(2×1)-reconstructed Si(100) carrying one H on every dimer atom, etch step (*Si)2SiF2 + HCl(g) → (*Si)SiClF2 + *SiH (HCl breaking the Si-Si back bond; once the site has reacted with 1 HF), 1.18 nm² surface cell
functional: r2SCAN+rVV10
length of the new Si-Cl bond in the product: 2.04 Å
length of the new Si-H bond in the product: 1.49 Å